First-principles data

crystal & space group & system & functional & remark & result \\
\hline
(CH3)3CNH2 on EtCp-precovered Ru(0001) (1.9 EtCp/nm²) & - & 1.59 nm² cell & r²SCAN+rVV10//rev-vdW-DF2 & the same calculation in rev-vdW-DF2 missed its lab check on clean surfaces; the clean surface's cell may differ in width & ΔΔE_ads vs. clean surface (positive = weaker binding) 0.47 eV \\
tantalum disilicide & P6222 & off-center B_Ta & LAK + defect scattering theory & not checked against measurements & direction-averaged residual resistivity per atomic percent in the dilute limit 62.2 μΩ cm per at.% \\